{"compound": "Cu2 Ga2 S5 Zn1", "space_group": "Cm, #8", "system": "+2.4% biaxial strain in the (010) plane, other dimensions held", "method": "hybrid DFT (HSE06)", "calculated smallest direct gap [eV]": 1.519}
{"compound": "ZrSSe", "space_group": "P63mc", "system": "on the lattice of SnSSe", "method": "TASK", "electron effective mass [m_e]": 0.76}
{"compound": "Co1 Si2 Ta1 Ti1", "space_group": "I-4m2, #119", "method": "DFT-PBEsol", "volume [Å³/atom]": 14.9}
{"compound": "Al2 Co1 Sn1", "space_group": "Cmcm, #63", "method": "DFT (LDA)", "density of states within about 0.2 eV of the Fermi level [states/eV per atom]": 0.448}